Computed values

TiRu2Al5 (P2/m), in the unit cell of TiNi2Al5; LDA; computed bandgap: 0.0 eV
Ti4AlN3 (P63/mmc), +5.4% shear strain between [1-100] and [11-20]; HISS; computed bandgap: 0.0 eV [lab value: unstrained Ti4AlN3 (P63/mmc): band gap = 0 eV (a metal, no gap)]